1. Ca-doped wurtzite ZnS with Ca on 16.7% of cation sites, single-domain, fully relaxed Zn40Ca8S48 supercell, one special quasi-random structure: r2SCAN meta-GGA (remark: not checked against measurements; uncertain, as one strain is very soft) d31 -6.1 pm/V, d15 -6.8 pm/V
2. ZrO2:Lu (Pca2₁, 12.5% cation-site substitution, 3.12% of O sites vacant for charge balance), at zero stress, single quasirandom Zr28Lu4O62 supercell without domain walls, tensor axes: 1 long axis, 3 along P (P = 0 in fluorite): DFT-LDA (remark: not checked against measurements; the polar phase is strongly distorted; uncertain, as one strain is very soft; the atoms moved further after the cell was relaxed, which leaves some stress) d31 31.9 pm/V, d32 -19.2 pm/V, d15 5.6 pm/V, d24 32.8 pm/V
3. polar orthorhombic (Pca21) ZrO2 with Ga on 12.5% of the cation sites and F on 6.25% of the anion sites, stress-free, one quasi-random Zr28Ga4O60F4 cell, single domain, axis 1 the long one and 3 along the polarization as counted from fluorite: r²SCAN+rVV10 (remark: not checked against measurements; uncertain, as one strain is very soft) d31 -4.9 pm/V, d32 -4.6 pm/V, d15 -3.5 pm/V, d24 11.4 pm/V
4. Y–Si co-doped polar o-phase ZrO2 (Pca2_1) with Y on 6.25% and Si on 3.12% of cation sites, compensated by vacancies on 1.56% of O sites, at zero stress, single quasirandom Zr29Y2SiO63 supercell without domain walls, tensor axes: 1 long axis, 3 along P (P = 0 in fluorite): HSE06 hybrid DFT (remark: not checked against measurements) d31 -1.6 pm/V, d32 -2.1 pm/V, d15 0.5 pm/V, d24 10.6 pm/V
5. Hf0.5Zr0.5O2:Y (Pca2₁, 18.8% cation-site substitution, 4.69% of O sites vacant for charge balance), at zero stress, single quasirandom Hf13Zr13Y6O61 supercell without domain walls, tensor axes: 1 long axis, 3 along P (P = 0 in fluorite): HSE06 hybrid DFT (remark: not checked against measurements; the polar phase is strongly distorted; a more distorted form of the stress-free polar phase is lower) d31 0.0 pm/V, d32 -1.6 pm/V, d15 1.2 pm/V, d24 9.2 pm/V
6. Pca21-phase Hf0.5Zr0.5O2 with germanium on 6.25% of its cation sites and charge-uncompensated vacancies on 3.12% of its O sites, at zero stress, single quasirandom Hf15Zr15Ge2O62 supercell without domain walls, tensor axes: 1 long axis, 3 along P (P = 0 in fluorite): DFT-LDA (remark: not checked against measurements) d31 -4.1 pm/V, d32 -3.8 pm/V, d15 -7.9 pm/V, d24 6.8 pm/V
7. polar orthorhombic (Pca21) ZrO2 with Gd on 12.5% of the cation sites, Ge on 6.25% of the cation sites and compensating vacancies on 3.12% of the O sites, stress-free, one quasi-random Zr26Gd4Ge2O62 cell, single domain, axis 1 the long one and 3 along the polarization as counted from fluorite: HSE06 hybrid DFT (remark: not checked against measurements; the polar phase is strongly distorted) d31 2.6 pm/V, d32 -2.0 pm/V, d15 1.2 pm/V, d24 12.9 pm/V
8. (Zn, Hf)-codoped w-Al0.67Sc0.33N with Zn on 8.33% and Hf on 8.33% of cation sites, single-domain, fully relaxed Al24Sc16Hf4Zn4N48 supercell, one special quasi-random structure: DFT (PBEsol) (remark: the same calculation in r2SCAN+rVV10 missed its lab check; uncertain, as one strain is very soft) d31 -31.6 pm/V, d15 -2.1 pm/V